{"formula": "non-crystalline In–Ga–Zn oxide with [In]:[Ga]:[Zn] = 2:1:2", "case": "O atom (of a hydroxyl; neighbours Zn at 2.07 Å (which has 4 O), In at 2.27 Å (6 O), In at 2.37 Å (6 O); H at 0.970 Å; 0.97 Å from the defect) at interstitial H (charge +1; as a hydroxyl; nearest metals Zn at 2.4 Å, In at 2.7 Å, In at 2.7 Å, In at 2.8 Å and Zn at 2.9 Å)", "xc": "HSE06 ΔSCF on r2SCAN geometries", "remark": "a learned potential made the glass; without the cell's charged background, about 0.2 eV higher per unit of positive charge", "O 1s BE shift vs. mean O BE of the defect-free film [eV]": 1.64}
{"formula": "non-crystalline In–Ga–Zn oxide with [In]:[Ga]:[Zn] = 3:1:1", "case": "O atom (of a hydroxyl; neighbours Zn at 2.10 Å (which has 5 O), In at 2.21 Å (4 O), In at 2.30 Å (6 O); H at 0.968 Å; 0.97 Å from the defect) at interstitial H (charge -1; as a hydroxyl; nearest metals Zn at 2.4 Å, Zn at 2.7 Å, In at 2.7 Å, In at 2.9 Å and In at 2.9 Å)", "xc": "HSE06 ΔSCF on r2SCAN geometries", "remark": "a learned potential made the glass; metals trap two of the electrons, and in HSE06 such forms are almost never as stable as charge +1; includes a lasting rearrangement of the glass; without the cell's charged background, about 0.2 eV higher per unit of positive charge", "O 1s BE shift vs. mean O BE of the defect-free film [eV]": 1.70}
{"formula": "film of Hf0.5Zr0.5O2 on SiO2-covered Si(001)", "case": "O atom (bonded to 2 Si at 1.60 to 1.62 Å with an angle of 131°; 5.0 Å from the defect's centre; 2.5 Å into the amorphous SiO2 from the SiO2/Hf0.5Zr0.5O2 interface nearest the channel's lower face) at an O vacancy (charge +2; 0.9 Å into the amorphous Hf0.5Zr0.5O2 from the SiO2/Hf0.5Zr0.5O2 interface nearest the channel's lower face) in a stack", "xc": "PBEsol ΔSCF on HSE06 geometries", "remark": "atoms' shifts narrowly missed their lab check; one small model of the interface; includes a wider rearrangement of the stack; atoms move off their sites", "defect-induced shift in the O 1s binding energy of the same atom [eV]": -0.25, "O 1s chemical shift due to initial-state effects, relative to the same atom in the defect-free system [eV]": -0.38, "core-hole screening contribution to the O 1s shift with respect to the same atom in the absence of the defect [eV]": 0.13}
{"formula": "amorphous In-Zn oxide (In:Zn = 1:2)", "case": "O atom (neighbours Zn at 1.92 Å (which has 3 O), In at 2.10 Å (5 O), Zn at 2.11 Å (5 O), In at 2.19 Å (5 O); 2.94 Å from the defect) at an O vacancy holding one H (charge +1; as H on metal; the missing O was bonded to 1 In and 3 Zn; nearest metals Zn at 1.9 Å, Zn at 1.9 Å, In at 2.4 Å, Zn at 2.8 Å and In at 3.0 Å)", "xc": "HSE06 ΔSCF on r2SCAN geometries", "remark": "not checked against measurements; a learned potential made the glass; includes a lasting rearrangement of the glass; without the cell's charged background, about 0.2 eV higher per unit of positive charge", "O 1s BE shift vs. mean O BE of the defect-free film [eV]": 0.16}
{"formula": "alpha-aluminum oxide", "case": "defect pair of La incorporated on the Al sublattice and Y incorporated on the Al sublattice, charge 0, atom: O with 2 Al at 1.80 to 1.92 Å, 1 La at 2.15 Å and 1 Y at 2.22 Å, 2.1 Å from the defect", "xc": "r2SCAN ΔSCF", "remark": "such values missed their lab check", "O 1s core-electron binding energy shift (ΔCEBE) relative to the pristine lattice [eV]": -0.96, "initial-state O 1s binding-energy shift with respect to the pristine crystal [eV]": -0.63, "final-state term of the O 1s CLS (referenced to the defect-free bulk) [eV]": -0.33}
{"formula": "baddeleyite (zirconium dioxide)", "case": "defect pair of Cl incorporated on the O sublattice and the Zr vacancy, charge -1, on the O site with 3 Zr at 2.05 to 2.16 Å, atom: O with 1 Cl at 1.67 Å and 2 Zr at 2.17 to 2.36 Å, 1.7 Å from the defect", "xc": "PBEsol ΔSCF on r2SCAN geometries", "remark": "such values missed their lab check", "O 1s XPS chemical shift vs. the equivalent site in the defect-free crystal [eV]": 1.85, "ΔE_B(O 1s) relative to the perfect-crystal O site average [eV]": 1.62}
{"formula": "clean (0001) surface of hexagonal La2O3", "case": "surface O atom (bonded to 3 La, and to Si of the adsorbate; 0.6 Å above the adsorbate-free surface's top heavy atom) beside reacted SiCl4 (split into Cl3Si (on La and O) and Cl (on La)), 0.83 nm⁻² coverage", "xc": "PBEsol ΔSCF on r2SCAN+rVV10 geometries", "remark": "its lab check passed, but had no case like this; the substrate's O line converged slowly; other products may be lower; a little less sure, as it converged slowly", "O 1s BE shift from the substrate signal [eV]": 2.65}
{"formula": "HfO2-covered Si(001)", "case": "O atom (bonded to 3 Hf at 1.96 to 2.20 Å; 4.5 Å from the defect's centre; 2.2 Å into the amorphous HfO2 from the interface) at an O vacancy (charge 0; 2.7 Å into the amorphous HfO2 from the interface) in a stack", "xc": "r2SCAN ΔSCF on HSE06 geometries", "remark": "atoms' shifts narrowly missed their lab check; one small model of the interface", "defect-induced shift in the O 1s binding energy of the same atom [eV]": 0.03}
{"formula": "Al2O3 on As-terminated In0.5Ga0.5As(001)", "case": "added O atom (bonded to 1 H at 0.96 Å and 2 Al at 1.84 to 2.05 Å; 0.7 Å into the amorphous Al2O3 from the interface) at an As dangling bond (backed by one Al, one Ga and one In) with added OH (charge -1; spin moment 1 μB; 0.1 Å into the In0.5Ga0.5As from the interface) in a stack", "xc": "PBEsol ΔSCF on HSE06 geometries", "remark": "atoms' shifts narrowly missed their lab check; one small model of the interface; the alloy is an ordered stand-in; the mean of any spin-split line; the passivant doesn't stay bonded at the defect; the defect has rebonded away from its first site", "O 1s core-level shift with respect to the mean binding energy in the interior of a-Al2O3 without the defect [eV]": -0.40}
{"formula": "amorphous In-Zn mixed oxide with a molar In-to-Zn ratio of 1:3", "case": "O atom (neighbours Zn at 1.94 Å (which has 4 O), Zn at 1.96 Å (4 O), Zn at 2.01 Å (4 O), Zn at 2.01 Å (3 O); 2.4 Å from the defect) at an O vacancy (charge 0; the missing O was bonded to 2 In and 1 Zn; nearest metals Zn at 1.2 Å, In at 1.9 Å, In at 2.1 Å, Zn at 3.2 Å and Zn at 3.4 Å)", "xc": "r2SCAN ΔSCF", "remark": "not checked against measurements; a learned potential made the glass", "O 1s BE shift vs. mean O BE of the defect-free film [eV]": 0.20}
{"formula": "amorphous In-Zn mixed oxide with a molar In-to-Zn ratio of 2:1", "case": "O atom (neighbours In at 2.07 Å (which has 5 O), In at 2.13 Å (5 O), In at 2.15 Å (6 O)), sample 3, generated by quenching, no defect introduced", "xc": "LAK ΔSCF on r2SCAN geometries", "remark": "not checked against measurements; a learned potential made the glass", "O 1s BE shift vs. mean O BE of the defect-free film [eV]": -0.22}
{"formula": "Al2O3 on SiO2 (both amorphous)", "case": "O atom (bonded to 3 Si at 1.76 to 1.78 Å; 4.3 Å from the defect's centre; 3.0 Å into the amorphous SiO2 from the interface) at an O vacancy (charge +2; 4.8 Å into the amorphous SiO2 from the interface) in a stack", "xc": "HSE06 ΔSCF", "remark": "atoms' shifts narrowly missed their lab check; one small model of the interface; atoms move off their sites", "defect-induced shift in the O 1s binding energy of the same atom [eV]": 2.69}
{"formula": "hydroxylated m-HfO2(-111) with terminal and bridging OH coverages of 2.3 and 2.3 nm⁻²", "case": "O atom (bonded to C) of intact adsorbed RuCpEt(CO)2, 0.76 nm⁻² coverage", "xc": "PBEsol ΔSCF on r2SCAN+rVV10 geometries", "remark": "not checked against measurements", "core-level O 1s binding-energy shift (relative to O bonded to C in gaseous RuCpEt(CO)2) [eV]": -0.04}
{"formula": "amorphous In-Ga oxide (In:Ga = 2:1)", "case": "O atom (neighbours Ga at 2.07 Å (which has 6 O), In at 2.11 Å (6 O), In at 2.14 Å (6 O), In at 2.42 Å (7 O); 3.67 Å from the defect) at an O vacancy (charge +2; the missing O was bonded to 2 In and 2 Ga; nearest metals In at 1.8 Å, Ga at 2.1 Å, In at 2.2 Å, Ga at 2.6 Å and Ga at 3.4 Å)", "xc": "LAK ΔSCF on r2SCAN geometries", "remark": "not checked against measurements; a learned potential made the glass; includes a lasting rearrangement of the glass; without the cell's charged background, about 0.2 eV higher per unit of positive charge", "O 1s BE shift vs. mean O BE of the defect-free film [eV]": -1.02}
{"formula": "HfZrO4 (HZO)", "sg": "Pc", "case": "defect pair of Sc incorporated on the Hf sublattice and an interstitial H atom, polar orthorhombic phase, Hf and Zr in alternate (001) planes, charge 0, atom: O with 2 Zr at 2.11 to 2.25 Å, 1 Sc at 2.12 Å and 1 Hf at 2.18 Å, 2.1 Å from the defect", "xc": "PBEsol ΔSCF on r2SCAN geometries", "remark": "such values missed their lab check", "O 1s XPS chemical shift vs. the equivalent site in the defect-free crystal [eV]": -0.20, "ΔE_B(O 1s) relative to the perfect-crystal O site average [eV]": 0.03}
{"formula": "amorphous Ga-Zn mixed oxide with a molar Ga-to-Zn ratio of 1:2", "case": "O atom (neighbours Ga at 1.86 Å (which has 5 O), Zn at 1.96 Å (4 O), Zn at 2.00 Å (3 O); 3.05 Å from the defect) at interstitial H (charge -1; as H on metal; nearest metals Zn at 1.7 Å, Zn at 1.8 Å, Zn at 2.7 Å, Zn at 3.0 Å and Zn at 3.3 Å)", "xc": "r2SCAN ΔSCF", "remark": "not checked against measurements; a learned potential made the glass; usually not the lowest form at this charge; includes a lasting rearrangement of the glass; without the cell's charged background, about 0.2 eV higher per unit of positive charge", "O 1s BE shift vs. mean O BE of the defect-free film [eV]": -0.58}